## hexagonal Y(O2)F (#187)
HSE06 results
theoretical least direct gap: 4.93 eV

## monoclinic Bi14O20(SO4) (#8)
HSE06 results
theoretical least direct gap: 4.08 eV
theoretical band gap with spin-orbit coupling: 3.66 eV
density: 8.31 g/cm³
energy above competing phases: -18 meV/atom